Calculated properties

amorphous Ga-Zn oxide (Ga:Zn = 1:2), O atom (bonded to 4 Zn; 3.17 Å from the defect) at interstitial H (charge +1; as a hydroxyl; nearest metals Zn at 2.3 Å, Ga at 2.4 Å, Ga at 2.8 Å, Zn at 3.0 Å and Zn at 3.1 Å) by LAK on r²SCAN geometries (remark: such values missed their lab check; a learned potential made the glass; includes a lasting rearrangement of the glass) -> NQCC C_Q for ¹⁷O -1.42 MHz
low-density amorphous structure of InGaZnO4 at 5.53 grams per cubic centimetre, O atom (bonded to 2 In and 2 Zn at 2.04 to 2.19 Å), undefected host, quenched structure no. 3 by LAK on r²SCAN geometries (remark: such values missed their lab check; a learned potential made the glass) -> NQCC C_Q for ¹⁷O 2.85 MHz
amorphous phase of In-Ga-Zn-O with 4:1:1 cation stoichiometry, O atom (bonded to 1 In, 1 Ga and 1 Zn at 1.81 to 2.08 Å), undefected host, quenched structure no. 2 by r²SCAN with semicore states (remark: such values missed their lab check; a learned potential made the glass) -> NQCC C_Q for ¹⁷O 5.04 MHz
amorphous phase of In-Ga-Zn-O with 10:1:1 cation stoichiometry, O atom (bonded to 3 In; 3.47 Å from the defect) at an O vacancy (charge +2; the missing O was bonded to 3 In; nearest metals In at 1.9 Å, In at 2.2 Å, In at 2.6 Å, In at 3.5 Å and In at 3.7 Å) by DFT-r2SCAN (remark: such values missed their lab check; a learned potential made the glass; the structure isn't a minimum in HSE06; includes a lasting rearrangement of the glass) -> NQCC C_Q for ¹⁷O 4.40 MHz, quadrupole asymmetry parameter η 0.72
indium zinc oxide (amorphous, 1 In per 1 Zn), O atom (neighbours Zn at 1.97 Å (which has 3 O), In at 2.12 Å (5 O), In at 2.23 Å (5 O), In at 2.27 Å (6 O); 2.7 Å from the defect) at an O vacancy (charge +2; the missing O was bonded to 2 In and 2 Zn; nearest metals Zn at 2.3 Å, In at 2.5 Å, In at 2.7 Å, Zn at 3.1 Å and Zn at 3.2 Å) by DFT-r2SCAN (remark: such values missed their lab check; a learned potential made the glass) -> NQCC C_Q for ¹⁷O -2.07 MHz, quadrupole asymmetry parameter η 0.45
amorphous phase of In-Ga-Zn-O with 1:1:2 cation stoichiometry, O atom (bonded to 1 Ga and 2 Zn; 3.46 Å from the defect) at interstitial H (charge +1; as a hydroxyl; nearest metals Zn at 2.3 Å, Ga at 2.4 Å, Ga at 2.7 Å, Zn at 2.9 Å and Zn at 3.1 Å) by HSE06 on r²SCAN geometries (remark: such values missed their lab check; a learned potential made the glass; includes a lasting rearrangement of the glass; the sign means little, as η is near 1) -> NQCC C_Q for ¹⁷O -3.35 MHz
indium zinc oxide (amorphous, 1 In per 3 Zn), O atom (bonded to 1 In and 3 Zn at 1.99 to 2.11 Å), undefected host, quenched structure no. 2 by DFT-r2SCAN (remark: such values missed their lab check; a learned potential made the glass) -> NQCC C_Q for ¹⁷O 1.54 MHz, quadrupole asymmetry parameter η 0.55
amorphous phase of In-Ga-Zn-O with 2:1:1 cation stoichiometry, O atom (bonded to 2 In and 1 Ga; 2.77 Å from the defect) at interstitial H (charge -1; as H on metal; nearest metals Zn at 1.7 Å, Zn at 1.7 Å, In at 2.5 Å, Ga at 3.0 Å and Zn at 3.2 Å) by DFT-r2SCAN (remark: such values missed their lab check; a learned potential made the glass; usually not the lowest form at this charge) -> NQCC C_Q for ¹⁷O 5.16 MHz, quadrupole asymmetry parameter η 0.30
amorphous phase of In-Ga-Zn-O with 3:1:2 cation stoichiometry, O atom (bonded to 2 In, 1 Ga and 1 Zn; 3.05 Å from the defect) at an O vacancy (charge 0; the missing O was bonded to 1 In, 1 Ga and 2 Zn; nearest metals Ga at 1.7 Å, Zn at 1.8 Å, Zn at 1.9 Å, In at 2.6 Å and Ga at 3.3 Å) by LAK on r²SCAN geometries (remark: such values missed their lab check; a learned potential made the glass) -> NQCC C_Q for ¹⁷O 3.32 MHz
amorphous phase of In-Ga-Zn-O with 4:2:3 cation stoichiometry, O atom (bonded to 1 In and 2 Ga; 3.38 Å from the defect) at interstitial H (charge -1; as a hydroxyl; nearest metals Zn at 2.6 Å, In at 2.6 Å, In at 2.7 Å, Ga at 2.8 Å and Ga at 3.1 Å) by HSE06 on r²SCAN geometries (remark: such values missed their lab check; a learned potential made the glass; it may ionize in a larger cell; metals trap two of the electrons, and in HSE06 such forms are almost never as stable as charge +1) -> NQCC C_Q for ¹⁷O 5.36 MHz
amorphous phase of In-Ga-Zn-O with 1:1:4 cation stoichiometry, O atom (bonded to 4 Zn; 3.63 Å from the defect) at an O vacancy holding two H (charge 0; as two H on metals; the missing O was bonded to 4 Zn; nearest metals Zn at 1.9 Å, Zn at 2.0 Å, Zn at 2.1 Å, Zn at 2.1 Å and Zn at 3.7 Å) by LAK on r²SCAN geometries (remark: such values missed their lab check; a learned potential made the glass; includes a lasting rearrangement of the glass) -> NQCC C_Q for ¹⁷O 0.59 MHz
amorphous phase of In-Ga-Zn-O with 1:3:6 cation stoichiometry, O atom (bonded to 1 In and 3 Zn at 1.93 to 2.21 Å), undefected host, quenched structure no. 3 by LAK on r²SCAN geometries (remark: such values missed their lab check; a learned potential made the glass) -> NQCC C_Q for ¹⁷O 2.23 MHz
amorphous In-Ga oxide (In:Ga = 3:1), O atom (bonded to 4 In; 3.64 Å from the defect) at an O vacancy holding one H (charge -1; as H on metal; the missing O was bonded to 4 In; nearest metals Ga at 1.6 Å, In at 2.2 Å, In at 2.3 Å, In at 2.6 Å and In at 3.7 Å) by DFT-r2SCAN (remark: such values missed their lab check; a learned potential made the glass; it may ionize in a larger cell; metals trap two of the electrons, and in HSE06 such forms are almost never as stable as charge +1) -> NQCC C_Q for ¹⁷O 2.75 MHz, quadrupole asymmetry parameter η 0.83
amorphous In-Ga-Zn oxide (In:Ga:Zn = 1:2:1), O atom (bonded to 2 In and 1 Ga at 1.83 to 2.27 Å), defect-free, quenched sample 3 by DFT-r2SCAN (remark: such values missed their lab check; a learned potential made the glass) -> NQCC C_Q for ¹⁷O 3.99 MHz, quadrupole asymmetry parameter η 0.13
gallium zinc oxide (amorphous, 1 Ga per 1 Zn), O atom (bonded to 1 Ga and 3 Zn; 3.06 Å from the defect) at an O vacancy holding one H (charge +1; as H on metal; the missing O was bonded to 2 Ga and 2 Zn; nearest metals Zn at 1.6 Å, Zn at 1.9 Å, Ga at 3.1 Å, Zn at 3.1 Å and Ga at 3.2 Å) by HSE06 on r²SCAN geometries (remark: such values missed their lab check; a learned potential made the glass; includes a lasting rearrangement of the glass; the sign means little, as η is near 1) -> NQCC C_Q for ¹⁷O -2.01 MHz
amorphous phase of In-Ga-Zn-O with 2:3:1 cation stoichiometry, O atom (bonded to 1 In and 2 Ga; 3.55 Å from the defect) at interstitial H (charge -1; as H on metal; nearest metals In at 1.8 Å, Ga at 1.8 Å, Zn at 2.8 Å, Ga at 3.0 Å and In at 3.1 Å) by LAK on r²SCAN geometries (remark: such values missed their lab check; a learned potential made the glass; usually not the lowest form at this charge) -> NQCC C_Q for ¹⁷O 4.69 MHz
indium gallium oxide (amorphous, 2 In per 1 Ga), O atom (of a hydroxyl; neighbours Ga at 1.98 Å (which has 3 O), In at 2.28 Å (5 O), In at 2.30 Å (6 O); H at 1.009 Å; 1.01 Å from the defect) at interstitial H (charge -1; as a hydroxyl; nearest metals Ga at 2.4 Å, In at 2.7 Å, In at 2.8 Å, In at 2.8 Å and In at 3.2 Å) by LAK on r²SCAN geometries (remark: such values missed their lab check; a learned potential made the glass; it may ionize in a larger cell; metals trap two of the electrons, and in HSE06 such forms are almost never as stable as charge +1; the sign means little, as η is near 1) -> NQCC C_Q for ¹⁷O 4.25 MHz, quadrupole asymmetry parameter η 0.95
indium gallium oxide (amorphous, 1 In per 2 Ga), O atom (bonded to 2 In and 2 Ga; 2.32 Å from the defect) at an O vacancy (charge 0; the missing O was bonded to 1 In and 2 Ga; nearest metals Ga at 1.4 Å, Ga at 2.0 Å, In at 2.1 Å, Ga at 3.4 Å and Ga at 3.4 Å) by HSE06 on r²SCAN geometries (remark: such values missed their lab check; a learned potential made the glass) -> NQCC C_Q for ¹⁷O -4.34 MHz
amorphous phase of In-Ga-Zn-O with 3:2:1 cation stoichiometry, O atom (bonded to 2 Ga and 2 Zn at 1.83 to 2.16 Å), undefected host, quenched structure no. 1 by r²SCAN with semicore states (remark: such values missed their lab check; a learned potential made the glass) -> NQCC C_Q for ¹⁷O -3.13 MHz
amorphous phase of In-Ga-Zn-O with 1:3:2 cation stoichiometry, O atom (of a hydroxyl; neighbours Zn at 1.97 Å (which has 4 O), In at 2.11 Å (6 O); H at 0.984 Å; 0.98 Å from the defect) at interstitial H (charge +1; as a hydroxyl; nearest metals Zn at 2.5 Å, In at 2.7 Å, Zn at 2.8 Å, Ga at 3.0 Å and Zn at 3.0 Å) by DFT-r2SCAN (remark: such values missed their lab check; a learned potential made the glass) -> NQCC C_Q for ¹⁷O -5.96 MHz, quadrupole asymmetry parameter η 0.79
indium gallium oxide (amorphous, 1 In per 1 Ga), O atom (bonded to 1 In and 2 Ga; to 2 In and 2 Ga without the defect; 2.47 Å from the defect) at an O vacancy holding two H (charge 0; as two H on metals; the missing O was bonded to 1 In and 2 Ga; nearest metals Ga at 1.8 Å, In at 2.1 Å, Ga at 2.9 Å, Ga at 3.0 Å and Ga at 3.3 Å) by LAK on r²SCAN geometries (remark: such values missed their lab check; a learned potential made the glass; includes a lasting rearrangement of the glass) -> NQCC C_Q for ¹⁷O 4.96 MHz
amorphous In-Ga-Zn oxide (In:Ga:Zn = 5:1:6), O atom (bonded to 4 Zn; 2.75 Å from the defect) at interstitial H (charge +1; as a hydroxyl; nearest metals Zn at 2.5 Å, Zn at 2.6 Å, In at 2.6 Å, In at 2.6 Å and In at 2.8 Å) by HSE06 on r²SCAN geometries (remark: such values missed their lab check; a learned potential made the glass) -> NQCC C_Q for ¹⁷O -2.81 MHz
amorphous phase of In-Ga-Zn-O with 2:2:1 cation stoichiometry, O atom (bonded to 2 In, 1 Ga and 1 Zn at 1.96 to 2.25 Å), undefected host, quenched structure no. 3 by HSE06 on r²SCAN geometries (remark: such values missed their lab check; a learned potential made the glass) -> NQCC C_Q for ¹⁷O 3.80 MHz
amorphous Ga-Zn oxide (Ga:Zn = 5:1), O atom (bonded to 3 Ga at 1.86 to 2.07 Å), defect-free, quenched sample 1 by LAK on r²SCAN geometries (remark: such values missed their lab check; a learned potential made the glass) -> NQCC C_Q for ¹⁷O -4.42 MHz